Relaxed structures from a DFT study of a C dangling bond (backed by three C) near the interface of SiO2 on diamond(111)

They can include metastable forms and reference structures, such as a clean host or a free molecule. Learned potentials proposed many of the starting structures, and made any amorphous part.

A periodic cell (C400H8O132Si48), relaxed in HSE06:
588
Lattice="11.3272 10.8996 0 -8.8101 10.8996 0 0.5318 0.5294 20.6019" pbc="T T T"
C -1.108 2.307 0.747
C 1.389 2.316 0.727
C -2.375 4.477 0.711
C 2.637 4.502 0.744
C -3.649 6.676 0.727
C 1.374 6.658 0.7
C 3.895 6.686 0.743
C 6.42 6.676 0.727
C -2.395 8.833 0.723
C 0.127 8.837 0.692
C 7.674 8.833 0.723
C 2.659 8.854 0.702
C -8.674 11.028 0.712
C -6.146 11.026 0.73
C -3.642 11.009 0.68
C -1.124 11.022 0.704
C 1.394 11.028 0.712
C 3.923 11.026 0.73
C 6.426 11.009 0.68
C 8.945 11.022 0.704
C -4.901 13.211 0.695
C -2.383 13.203 0.7
C 0.151 13.207 0.747
C 2.648 13.216 0.727
C 5.168 13.211 0.695
C 7.685 13.203 0.7
C -3.646 15.396 0.713
C -1.116 15.377 0.711
C 3.896 15.402 0.744
C 6.423 15.396 0.713
C 2.632 17.558 0.7
C 5.154 17.586 0.743
C 1.386 19.736 0.692
C 3.917 19.753 0.702
C 0.131 4.483 0.772
C -1.139 6.642 0.752
C -4.904 8.845 0.754
C 5.165 8.845 0.754
C 1.39 15.383 0.772
C 0.119 17.541 0.752
C 0.139 1.579 1.237
C 3.909 3.766 1.229
C -2.395 5.93 1.231
C 2.638 5.949 1.23
C -6.161 8.13 1.247
C -3.651 8.121 1.247
C -1.133 8.111 1.232
C 1.392 8.119 1.202
C 3.908 8.13 1.247
C 6.418 8.121 1.247
C -7.416 10.301 1.246
C -4.896 10.294 1.233
C -2.385 10.294 1.233
C 0.133 10.294 1.204
C 2.653 10.301 1.246
C 5.173 10.294 1.233
C 7.684 10.294 1.233
C 10.202 10.294 1.204
C -6.156 12.481 1.229
C -3.643 12.474 1.186
C -1.123 12.474 1.23
C 1.398 12.479 1.237
C 3.912 12.481 1.229
C 6.426 12.474 1.186
C 8.946 12.474 1.23
C -2.387 14.66 1.217
C 5.167 14.666 1.229
C 7.682 14.66 1.217
C -1.136 16.83 1.231
C 3.897 16.849 1.23
C 0.126 19.011 1.232
C 2.65 19.018 1.202
C -1.119 3.761 1.262
C 1.384 3.766 1.265
C 0.128 5.928 1.261
C 5.161 5.946 1.255
C 0.14 14.661 1.262
C 2.642 14.665 1.265
C 1.387 16.828 1.261
C 6.42 16.846 1.255
C -3.644 12.477 2.748
C 6.425 12.477 2.748
C 0.137 1.578 2.773
C -1.13 3.758 2.786
C 1.392 3.758 2.789
C -2.392 5.933 2.772
C 0.133 5.941 2.785
C 2.642 5.945 2.772
C 5.164 5.941 2.781
C -6.166 8.124 2.778
C -3.642 8.118 2.777
C -1.127 8.118 2.77
C 1.391 8.119 2.757
C 3.902 8.124 2.778
C 6.426 8.118 2.777
C -7.417 10.3 2.775
C -4.896 10.305 2.77
C -2.385 10.299 2.768
C 0.132 10.294 2.755
C 2.651 10.3 2.775
C 5.172 10.304 2.77
C 7.683 10.299 2.768
C 10.201 10.294 2.755
C -6.157 12.482 2.77
C -1.127 12.475 2.766
C 1.396 12.478 2.773
C 3.911 12.482 2.77
C 8.942 12.475 2.766
C -4.901 14.66 2.768
C -2.387 14.658 2.764
C 0.129 14.658 2.786
C 2.651 14.658 2.789
C 5.168 14.66 2.768
C 7.682 14.658 2.764
C -1.133 16.832 2.772
C 1.392 16.84 2.785
C 3.9 16.845 2.772
C 6.422 16.84 2.781
C 0.132 19.018 2.77
C 2.649 19.019 2.757
C 0.132 3.03 3.293
C 2.652 3.033 3.289
C -3.647 5.21 3.285
C -1.129 5.212 3.291
C 1.391 5.214 3.295
C 3.904 5.214 3.283
C -4.905 7.395 3.288
C -2.386 7.39 3.284
C 0.134 7.394 3.283
C 2.646 7.396 3.283
C 5.164 7.395 3.288
C -6.158 9.576 3.286
C -3.642 9.574 3.284
C -1.125 9.571 3.277
C 1.39 9.571 3.274
C 3.91 9.576 3.286
C 6.426 9.574 3.284
C 8.944 9.571 3.277
C 0.133 11.748 3.275
C 10.201 11.748 3.275
C -7.416 11.754 3.284
C -4.899 11.755 3.278
C -2.386 11.752 3.274
C 2.652 11.754 3.284
C 5.17 11.755 3.278
C 7.683 11.752 3.274
C -3.644 13.93 3.273
C -1.129 13.929 3.283
C 1.391 13.93 3.293
C 3.91 13.933 3.289
C 6.425 13.93 3.273
C 8.939 13.929 3.283
C -2.389 16.109 3.285
C 0.129 16.111 3.291
C 2.649 16.114 3.295
C 5.162 16.114 3.283
C -1.127 18.29 3.284
C 1.392 18.294 3.283
C 3.905 18.295 3.283
C 2.649 20.471 3.274
C 0.131 3.03 4.824
C 2.652 3.033 4.825
C -3.646 5.211 4.819
C -1.128 5.213 4.821
C 1.393 5.214 4.826
C 3.905 5.212 4.819
C -4.903 7.393 4.82
C -2.384 7.392 4.818
C 0.135 7.395 4.819
C 2.647 7.394 4.819
C 5.166 7.393 4.82
C -6.159 9.576 4.82
C -3.642 9.574 4.818
C -1.124 9.573 4.816
C 1.39 9.572 4.813
C 3.91 9.576 4.82
C 6.427 9.574 4.818
C 8.944 9.573 4.816
C 0.131 11.749 4.813
C 10.2 11.749 4.813
C -7.418 11.753 4.819
C -4.9 11.756 4.818
C -2.386 11.752 4.814
C 2.651 11.753 4.819
C 5.169 11.756 4.818
C 7.682 11.752 4.814
C -3.644 13.929 4.817
C -1.13 13.929 4.819
C 1.39 13.929 4.824
C 3.91 13.932 4.825
C 6.424 13.929 4.817
C 8.939 13.929 4.819
C -2.387 16.11 4.819
C 0.131 16.112 4.821
C 2.651 16.114 4.826
C 5.164 16.112 4.819
C -1.125 18.291 4.818
C 1.393 18.294 4.819
C 3.906 18.293 4.819
C 2.649 20.471 4.813
C -1.129 2.301 5.33
C 1.392 2.305 5.334
C -2.387 4.485 5.328
C 0.133 4.486 5.331
C 2.651 4.487 5.337
C -3.644 6.666 5.329
C -1.125 6.666 5.329
C 1.393 6.668 5.335
C 3.906 6.664 5.33
C 6.425 6.666 5.329
C -4.9 8.847 5.329
C -2.383 8.848 5.327
C 0.135 8.846 5.33
C 2.648 8.847 5.327
C 5.169 8.847 5.329
C 7.686 8.848 5.327
C -6.159 11.029 5.331
C -3.642 11.028 5.329
C -1.127 11.025 5.328
C 1.39 11.025 5.326
C 3.909 11.029 5.331
C 6.427 11.028 5.329
C 8.942 11.025 5.328
C -4.902 13.206 5.337
C -2.387 13.203 5.33
C 0.129 13.2 5.33
C 2.65 13.205 5.334
C 5.166 13.206 5.337
C 7.682 13.203 5.33
C -3.647 15.383 5.329
C -1.129 15.384 5.328
C 1.391 15.385 5.331
C 3.909 15.387 5.337
C 6.422 15.383 5.329
C 0.133 17.565 5.329
C 2.652 17.568 5.335
C 5.165 17.564 5.33
C 1.394 19.745 5.33
C 3.907 19.747 5.327
C 2.649 21.925 5.326
C -1.13 2.301 6.866
C 1.39 2.305 6.87
C -2.386 4.485 6.858
C 0.133 4.486 6.861
C 2.651 4.488 6.875
C -3.641 6.667 6.863
C -1.124 6.665 6.862
C 1.394 6.667 6.871
C 3.908 6.664 6.867
C 6.428 6.667 6.863
C -4.899 8.848 6.861
C -2.381 8.849 6.862
C 0.137 8.845 6.867
C 2.65 8.847 6.861
C 5.17 8.848 6.861
C 7.688 8.849 6.862
C -6.161 11.028 6.867
C -3.643 11.028 6.866
C -1.128 11.024 6.869
C 1.39 11.025 6.861
C 3.908 11.028 6.867
C 6.426 11.028 6.866
C 8.941 11.024 6.869
C -4.905 13.207 6.879
C -2.387 13.202 6.869
C 0.129 13.201 6.866
C 2.649 13.204 6.87
C 5.164 13.207 6.879
C 7.681 13.202 6.869
C -3.646 15.384 6.866
C -1.128 15.385 6.858
C 1.391 15.386 6.861
C 3.909 15.387 6.875
C 6.423 15.384 6.866
C 0.135 17.564 6.862
C 2.653 17.567 6.871
C 5.167 17.564 6.867
C 1.396 19.744 6.867
C 3.908 19.746 6.861
C 2.649 21.924 6.861
C 0.131 1.575 7.379
C -1.128 3.756 7.364
C 1.391 3.76 7.375
C -2.387 5.94 7.372
C 0.138 5.94 7.375
C 2.65 5.941 7.392
C 5.17 5.936 7.376
C -6.161 8.119 7.364
C -3.634 8.126 7.374
C -1.123 8.118 7.369
C 1.398 8.117 7.388
C 3.907 8.119 7.364
C 6.434 8.126 7.374
C -7.422 10.301 7.372
C -4.899 10.301 7.372
C -2.387 10.301 7.382
C 0.134 10.297 7.378
C 2.647 10.301 7.372
C 5.17 10.301 7.372
C 7.682 10.301 7.382
C 10.202 10.297 7.378
C -6.166 12.48 7.391
C -3.646 12.479 7.386
C -1.13 12.474 7.387
C 1.389 12.475 7.379
C 3.903 12.48 7.391
C 6.423 12.479 7.386
C 8.938 12.474 7.387
C -4.905 14.661 7.394
C -2.386 14.658 7.37
C 0.131 14.656 7.364
C 2.65 14.66 7.375
C 5.164 14.661 7.394
C 7.682 14.658 7.37
C -1.128 16.84 7.372
C 1.396 16.839 7.375
C 3.908 16.841 7.392
C 6.429 16.836 7.376
C 0.136 19.017 7.369
C 2.656 19.017 7.388
C 0.127 1.577 8.918
C -1.127 3.764 8.887
C 1.387 3.761 8.905
C -2.377 5.935 8.907
C 0.13 5.934 8.908
C 2.649 5.942 8.943
C 5.178 5.941 8.913
C -6.155 8.13 8.886
C -3.63 8.126 8.912
C -1.121 8.115 8.896
C 1.401 8.114 8.94
C 3.914 8.13 8.886
C 6.438 8.126 8.912
C -7.414 10.294 8.904
C -4.91 10.297 8.9
C -2.387 10.3 8.928
C 0.133 10.295 8.914
C 2.655 10.294 8.904
C 5.159 10.297 8.9
C 7.681 10.3 8.928
C 10.201 10.295 8.914
C -6.17 12.479 8.941
C -3.651 12.479 8.926
C -1.13 12.475 8.937
C 1.386 12.477 8.918
C 3.899 12.479 8.941
C 6.418 12.479 8.926
C 8.938 12.475 8.937
C -4.905 14.662 8.946
C -2.383 14.659 8.898
C 0.131 14.664 8.887
C 2.646 14.66 8.905
C 5.163 14.662 8.946
C 7.685 14.659 8.898
C -1.118 16.835 8.907
C 1.389 16.834 8.908
C 3.908 16.842 8.943
C 6.436 16.84 8.913
C 0.137 19.014 8.896
C 2.659 19.014 8.94
C 0.117 3.034 9.406
C -3.629 5.215 9.43
C -1.125 5.209 9.389
C 1.38 5.214 9.442
C 3.914 5.219 9.448
C -4.884 7.412 9.381
C -2.377 7.382 9.427
C 0.14 7.379 9.428
C 5.185 7.412 9.381
C -6.159 9.572 9.387
C -3.653 9.576 9.442
C -1.126 9.571 9.419
C 1.4 9.564 9.431
C 3.91 9.572 9.387
C 6.416 9.576 9.442
C 8.943 9.571 9.419
C -7.424 11.742 9.445
C -4.92 11.748 9.43
C 0.126 11.749 9.437
C 2.644 11.742 9.445
C 5.148 11.748 9.43
C 10.195 11.749 9.437
C -3.647 13.932 9.434
C -1.113 13.935 9.412
C 1.375 13.934 9.406
C 6.422 13.932 9.434
C 8.955 13.935 9.412
C -2.37 16.114 9.43
C 0.134 16.108 9.389
C 2.639 16.114 9.442
C 5.173 16.119 9.448
C -1.118 18.282 9.427
C 1.398 18.279 9.428
C 2.658 20.464 9.431
C 2.64 3.035 9.457
C 2.67 7.402 9.453
C -2.393 11.753 9.457
C 7.676 11.753 9.457
C 3.899 13.935 9.457
C 3.928 18.302 9.453
H -1.126 5.2 10.473
H -6.159 9.565 10.47
H 3.91 9.565 10.47
H 0.132 16.099 10.473
O 0.063 3.053 10.799
O -2.355 7.337 10.836
O 0.142 7.333 10.831
O -4.837 7.476 10.754
O 5.232 7.476 10.754
O 1.436 9.537 10.838
O -1.123 9.572 10.822
O 8.945 9.572 10.822
O -4.981 11.725 10.826
O 0.109 11.742 10.836
O 5.088 11.725 10.826
O 10.178 11.742 10.836
O -3.647 13.929 10.84
O 6.422 13.929 10.84
O -1.063 13.956 10.806
O 1.322 13.953 10.799
O 9.006 13.956 10.806
O -1.096 18.237 10.836
O 1.4 18.232 10.831
O 2.695 20.437 10.838
O 2.622 3.043 10.868
O -3.58 5.21 10.852
O 1.325 5.221 10.857
O 3.936 5.239 10.863
O 2.724 7.455 10.877
O -3.7 9.578 10.862
O 6.369 9.578 10.862
O -7.417 11.706 10.864
O 2.652 11.706 10.864
O -2.412 11.754 10.875
O 7.657 11.754 10.875
O 3.881 13.942 10.868
O -2.321 16.109 10.852
O 2.584 16.12 10.857
O 5.194 16.138 10.863
O 3.983 18.355 10.877
Si 1.32 3.743 11.506
Si 4.037 6.727 11.478
Si -1.1 8.11 11.48
Si 1.353 10.995 11.515
Si -3.713 11.051 11.534
Si 6.356 11.051 11.534
Si -2.345 14.617 11.479
Si 2.579 14.642 11.506
Si 7.723 14.617 11.479
Si 5.295 17.627 11.478
Si 0.159 19.009 11.48
Si 2.611 21.895 11.515
O 4.474 6.812 13.005
O 5.732 17.711 13.005
O 1.076 3.667 13.078
O -1.038 8.254 13.062
O 1.258 10.919 13.107
O 11.327 10.919 13.107
O -3.873 11.099 13.136
O 6.196 11.099 13.136
O -2.256 14.487 13.06
O 7.812 14.487 13.06
O 2.334 14.566 13.078
O 0.221 19.154 13.062
O -2.888 6.802 14.08
O -1.63 17.702 14.08
Si -4.509 6.564 14.178
Si 5.56 6.564 14.178
Si -1.578 7.715 14.476
Si -2.951 14.519 14.517
Si 7.118 14.519 14.517
Si -0.319 18.615 14.476
Si 0.833 3.336 14.635
O -4.028 13.313 14.642
O 6.041 13.313 14.642
Si 2.091 14.235 14.635
O 5.181 5.068 14.662
Si 1.415 11.15 14.699
Si 11.483 11.15 14.699
Si -3.922 11.684 14.661
Si 6.147 11.684 14.661
O 6.44 15.967 14.662
O 0.737 1.747 14.901
O 1.995 12.647 14.901
O -0.553 3.924 15.231
O -0.317 6.952 15.182
O 0.705 14.824 15.231
O 0.941 17.852 15.182
O 2.111 4.029 15.339
O -4.929 7.615 15.296
O 5.14 7.615 15.296
O 2.53 10.15 15.3
O -2.485 11.441 15.323
O 7.584 11.441 15.323
O 3.37 14.929 15.339
O 3.789 21.049 15.3
O -1.88 8.946 15.494
O 8.188 8.946 15.494
O 0.03 10.856 15.491
O 10.099 10.856 15.491
O -5.076 10.969 15.561
O 4.993 10.969 15.561
O -1.822 14.5 15.658
O 8.247 14.5 15.658
Si -1.449 10.433 16.008
Si 8.619 10.433 16.008
Si -1.724 4.124 16.333
Si -0.465 15.024 16.333
Si -6.323 10.274 16.355
Si 3.746 10.274 16.355
O 3.216 6.259 16.501
O 4.475 17.159 16.501
Si 2.372 4.894 16.672
Si -0.218 6.471 16.735
Si 4.415 7.325 16.689
Si 3.631 15.794 16.672
Si 1.041 17.371 16.735
Si 5.673 18.225 16.689
O -1.645 5.675 16.868
O -0.387 16.575 16.868
O 0.904 5.377 17.145
O -6.096 8.827 17.062
O 3.973 8.827 17.062
O 2.162 16.277 17.145
O -1.636 10.601 17.615
O 8.433 10.601 17.615
O -1.619 3.268 17.693
O 3.087 3.855 17.69
O -4.566 6.676 17.697
O 5.503 6.676 17.697
O 0.191 7.751 17.67
O -6.782 11.134 17.655
O 3.287 11.134 17.655
O -0.36 14.168 17.693
O 4.345 14.754 17.69
O 1.449 18.65 17.67
Si 0.556 7.857 19.246
Si -1.81 10.77 19.207
Si 8.259 10.77 19.207
Si -6.859 10.893 19.242
Si 3.21 10.893 19.242
Si 1.815 18.757 19.246
Si -1.784 3.497 19.263
Si 3.171 3.622 19.269
Si 5.662 6.539 19.278
Si -0.525 14.397 19.263
Si 4.43 14.522 19.269
Si 6.921 17.439 19.278
O 0.668 0.671 19.915
O 1.896 2.889 19.919
O -1.793 4.991 19.895
O 1.861 7.139 19.879
O -3.133 7.259 19.922
O 6.936 7.259 19.922
O -1.891 9.328 19.919
O 0.641 9.345 19.869
O 8.178 9.328 19.919
O 3.24 9.401 19.886
O -5.568 11.549 19.933
O -3.121 11.475 19.859
O -0.582 11.548 19.898
O 4.501 11.549 19.933
O 6.948 11.475 19.859
O 9.487 11.548 19.898
O 1.927 11.57 19.915
O -1.843 13.724 19.895
O 8.226 13.724 19.895
O -4.369 13.759 19.886
O 3.154 13.789 19.919
O 5.7 13.759 19.886
O -3.121 15.949 19.895
O -0.534 15.891 19.895
O 6.948 15.949 19.895
O 3.12 18.039 19.879
O 1.9 20.245 19.869
O 4.499 20.301 19.886
O -0.511 2.849 19.964
O 3.123 5.071 19.953
O -0.639 7.1 19.972
O 4.416 7.277 19.953
O 0.748 13.748 19.964
O 4.382 15.971 19.953
O 0.62 17.999 19.972
O 5.674 18.176 19.953
H 0.664 5.01 20.29
H -4.372 9.371 20.272
H 5.697 9.371 20.272
H 1.922 15.909 20.29
